Calculated properties

Task: estimate the transition-state theory on HSE06-D3(BJ)//r²SCAN+rVV10 with a ωB97M-V cluster correction result for the etch step (*Si)2(*SiF)Si• + COF2(g) → (*Si)2(*SiF)SiF + COF(g) (the dangling bond taking F from COF2) on F-terminated Si(100)-(2×1), one F per dimer atom (1.18 nm² supercell) (remark: r2SCAN+rVV10 missed its lab check on barriers; semilocal DFT tends to lower or remove radicals' barriers).
Answer: log10 of the rate of crossing the barrier in s⁻¹ (from the gas at 1 Torr, per free site, 25 °C) -19.0, log10 of the rate of crossing the barrier in s⁻¹ (from the gas at 1 Torr, per free site, 250 °C) -9.8, log10 of the rate of crossing the barrier in s⁻¹ (from the gas at 1 Torr, per free site, 600 °C) -4.6, log10 of the rate constant of crossing the barrier in s⁻¹ (from the adsorbed state, 25 °C) -13.5, log10 of the rate constant of crossing the barrier in s⁻¹ (from the adsorbed state, 250 °C) -2.2 and log10 of the rate constant of crossing the barrier in s⁻¹ (from the adsorbed state, 600 °C) 3.9

Q: What does transition-state theory on HSE06-D3(BJ)//r²SCAN+rVV10 with a CCSD(T) cluster correction give for the etch step (*O)2SiF2 + PF3(g) → (*O)SiF3 + *OPF2 (PF3 breaking the Si-O back bond; once the site has reacted with 1 HF) on OH-terminated amorphous SiO2 (4.1 OH nm⁻²) (Si center, neighbors before reaction F (1.57 Å), F (1.58 Å), O (1.60 Å) and O (1.61 Å), scission of the 1.61 Å bond, 1.45 nm² cell) (remark: r2SCAN+rVV10 missed its lab check on barriers; one patch of a glass that a learned potential made; one site of one small amorphous model; the surface is metastable, as it has a lower form)?
A: The log10 of the rate of crossing the barrier in s⁻¹ (from the gas at 1 Torr, per free site, 25 °C) is -29.5, the log10 of the rate of crossing the barrier in s⁻¹ (from the gas at 1 Torr, per free site, 250 °C) is -16.5, the log10 of the rate of crossing the barrier in s⁻¹ (from the gas at 1 Torr, per free site, 600 °C) is -9.4, the log10 of the rate constant of crossing the barrier in s⁻¹ (from the adsorbed state, 25 °C) is -27.4, the log10 of the rate constant of crossing the barrier in s⁻¹ (from the adsorbed state, 250 °C) is -10.8 and the log10 of the rate constant of crossing the barrier in s⁻¹ (from the adsorbed state, 600 °C) is -2.0.

Q: What does transition-state theory on rev-vdW-DF2//r²SCAN+rVV10 give for the reaction SiHCl(g) + H* → SiH2Cl* (insertion in a surface bond) at a surface Ge atom next to Si on H-covered Si(001)-2×1 (2.36 nm² cell) (remark: not checked against measurements; a lower path may exist)?
A: The log10 of the rate of crossing the barrier in s⁻¹ (from the gas at 1 Torr, per free site, 600 °C) is 4.5, the log10 of the rate of crossing the barrier in s⁻¹ (from the gas at 1 Torr, per free site, 800 °C) is 4.1, the log10 of the rate of crossing the barrier in s⁻¹ (from the gas at 1 Torr, per free site, 1000 °C) is 3.8, the log10 of the rate constant of crossing the barrier in s⁻¹ (from the adsorbed state, 400 °C) is 10.5, the log10 of the rate constant of crossing the barrier in s⁻¹ (from the adsorbed state, 600 °C) is 11.0 and the log10 of the rate constant of crossing the barrier in s⁻¹ (from the adsorbed state, 800 °C) is 11.4.

Task: estimate the transition-state theory on rev-vdW-DF2//r²SCAN+rVV10 result for the reaction Ge-H* + TiCl4 → Ge-TiCl3* + HCl (ligand exchange on a hydrogen-ended surface) on Ge(100)-(2×1):H, one H per surface dimer atom (1.28 nm² supercell) (remark: not checked against measurements).
Answer: log10 of the rate of crossing the barrier in s⁻¹ (from the gas at 1 Torr, per free site, 100 °C) -10.5, log10 of the rate of crossing the barrier in s⁻¹ (from the gas at 1 Torr, per free site, 200 °C) -7.9, log10 of the rate of crossing the barrier in s⁻¹ (from the gas at 1 Torr, per free site, 300 °C) -6.2, log10 of the rate of crossing the barrier in s⁻¹ (from the gas at 1 Torr, per free site, 400 °C) -5.0, log10 of the rate constant of crossing the barrier in s⁻¹ (from the adsorbed state, 100 °C) -3.4 and log10 of the rate constant of crossing the barrier in s⁻¹ (from the adsorbed state, 200 °C) 0.0

Task: estimate the transition-state theory on HSE06-D3(BJ)//r²SCAN+rVV10 result for the reaction Ge2H6(g) → GeH3* + GeH3* (dissociative adsorption) at the two atoms of one dimer (bare Si and bare Si) on otherwise H-covered Si(001)-2×1, with one P atom just under the site (2.36 nm² cell) (remark: r2SCAN+rVV10 missed its lab check on barriers; a lower path may exist).
Answer: log10 of the rate of crossing the barrier in s⁻¹ (from the gas at 1 Torr, per free site, 400 °C) 1.4, log10 of the rate of crossing the barrier in s⁻¹ (from the gas at 1 Torr, per free site, 600 °C) 1.6, log10 of the rate of crossing the barrier in s⁻¹ (from the gas at 1 Torr, per free site, 800 °C) 1.8, log10 of the rate of crossing the barrier in s⁻¹ (from the gas at 1 Torr, per free site, 1000 °C) 2.0, log10 of the rate constant of crossing the barrier in s⁻¹ (from the adsorbed state, 400 °C) 7.7 and log10 of the rate constant of crossing the barrier in s⁻¹ (from the adsorbed state, 600 °C) 8.9

Q: What does transition-state theory on rev-vdW-DF2//r²SCAN+rVV10 give for the reaction CH4(g) → CH3* + H* (dissociative adsorption; CH3 goes to the Ga adatom and H to the N rest atom) at an adatom and the nearest rest atom (bare Ga and bare N) on clean GaN(000-1)-(2×2) with Ga adatoms (1.05 nm² supercell) (remark: r2SCAN+rVV10 missed its lab check on barriers)?
A: The log10 of the rate of crossing the barrier in s⁻¹ (from the gas at 1 Torr, per free site, 700 °C) is -0.6, the log10 of the rate of crossing the barrier in s⁻¹ (from the gas at 1 Torr, per free site, 900 °C) is 0.2 and the log10 of the rate of crossing the barrier in s⁻¹ (from the gas at 1 Torr, per free site, 1100 °C) is 0.8.

Q: What does transition-state theory on HSE06-D3(BJ)//r²SCAN+rVV10 give for the ligand transfer F* + Zn(C2H5)2 → C2H5* + ZnF(C2H5), which hands C2H5 to a top Hf atom (originally bonded to 5 F and 3 O) on fluorinated monoclinic HfO2(-111), with 18.3 F per nm² (1.31 nm² cell) (remark: r2SCAN+rVV10 missed its lab check on barriers; a higher saddle may lie on the way; the products lie above the transition state; the starting site has a lower form; the surface is metastable, as it has a lower form)?
A: The log10 of the rate of crossing the barrier in s⁻¹ (from the gas at 1 Torr, per free site, 350 °C) is 4.3, the log10 of the rate constant of crossing the barrier in s⁻¹ (from the adsorbed state, 150 °C) is 10.9, the log10 of the rate constant of crossing the barrier in s⁻¹ (from the adsorbed state, 250 °C) is 11.2 and the log10 of the rate constant of crossing the barrier in s⁻¹ (from the adsorbed state, 350 °C) is 11.4.

Q: What does transition-state theory on rev-vdW-DF2//r²SCAN+rVV10 give for the etch step (*N)2ZrF2 + H2O(g) → (*N)ZrF2(OH) + *NH (H2O breaking the Zr-N back bond; once the site has reacted with 1 HF; Zr in place of the reacting Si atom; the site also has a dative bond to *NH; the site also has a dative bond to *NH2) on β-Si3N4(0001) with a mixed termination of 6.0 NH2 nm⁻² and 6.0 NH nm⁻² (cell area 1.50 nm²) (remark: r2SCAN+rVV10 missed its lab check on barriers)?
A: The log10 of the rate of crossing the barrier in s⁻¹ (from the gas at 1 Torr, per free site, 25 °C) is -10.5, the log10 of the rate of crossing the barrier in s⁻¹ (from the gas at 1 Torr, per free site, 250 °C) is -5.4, the log10 of the rate of crossing the barrier in s⁻¹ (from the gas at 1 Torr, per free site, 600 °C) is -2.5, the log10 of the rate constant of crossing the barrier in s⁻¹ (from the adsorbed state, 25 °C) is -9.0, the log10 of the rate constant of crossing the barrier in s⁻¹ (from the adsorbed state, 250 °C) is -0.2 and the log10 of the rate constant of crossing the barrier in s⁻¹ (from the adsorbed state, 600 °C) is 4.5.